When Ag2Ca5Pt2 (Cmce) is calculated with r2SCAN meta-GGA, the R(450 nm) is 46 %, the R(550 nm) is 51 %, the R(633 nm) is 56 % and the R(650 nm) is 57 %. When AcIrOSb (P4/nmm) is calculated with r2SCAN meta-GGA, the n(Sb 5s) per atom summed over filled states is 1.5, the EF-referenced center of mass of the occupied Sb 5s partial DOS is -10.64 eV, the n(Sb 5p) per atom summed over filled states is 3.3, the EF-referenced center of mass of the occupied Sb 5p partial DOS is -4.29 eV, the n(O 2p) per atom summed over filled states is 4.6 and the EF-referenced center of mass of the occupied O 2p partial DOS is -4.32 eV. We ran r2SCAN meta-GGA on AsLaNi (P6_3/mmc) and found that its DOS(EF) is 0.31 per eV per atom. When Mg3Zn (Cmcm) is calculated with r2SCAN meta-GGA, the average net Bader charge per Zn atom is -3.12 e.